DFT results

formula & space group & method & result \\
\hline
Y$_3$Mg$_2$Ru & #65 & r²SCAN & elastic shear modulus 29 GPa; Young modulus 73 GPa \\
ZnBeO$_2$ & #122 & HSE & electron Fermi-surface complexity factor calculated with the HSE06 hybrid functional 1; HSE06 conduction-band effective mass in the light-mass direction 0.39 m₀; HSE06 electron effective mass along the heaviest direction 0.42 m₀; minimum same-k energy spacing from the lowest conduction band to the next near the conduction band minimum in HSE06 2.78 eV; assured Fermi surface complexity factor for electrons from HSE06 1; assured HSE06 electron DOS effective mass 0.39 m₀ \\